DFT results

crystal & symmetry & case & theory & result \\
\hline
HfS$_{2}$ & - & nanosheet & rev-vdW-DF2 & CBM depth below vacuum 5.27 eV \\
TiSiCSn & Pmm2 & - & DFT-PBE & net spin moment 0.30 μB per atom \\
tetragonal CdSc$_{2}$S$_{4}$ & I$\bar{4}$, no. 82 & - & WC & elastic modulus C$_{33}$ 35.65 GPa; elastic modulus C$_{44}$ 13.55 GPa; ν (Hill average) 0.343; v$_{L}$ (polycrystal) 3.467 km s⁻¹; S-wave velocity of the polycrystalline material 1.696 km s⁻¹; elastic-constant Debye temperature T$_{D}$ 193.0 K \\
monoclinic HfTaSe$_{4}$ & P2/m, no. 10 & +2.4% equibiaxial strain in (100), other strain components zero & LAK & density of states within about 0.2 eV of the Fermi energy 0.360 states/eV per atom \\